In the lab, Au1 Sn2 (ε, Pbca) shows a formation enthalpy of -42.43 kJ/mol (273 K). At the r²SCAN+rVV10 level, cubic Au1 Sn2 (space group Pa3̄) shows a formation energy of -0.07 eV per atom.
At the DFT-r2SCAN level, Nb3GaN (space group Cmcm) shows a net magnetic moment of 0.00 μB per atom.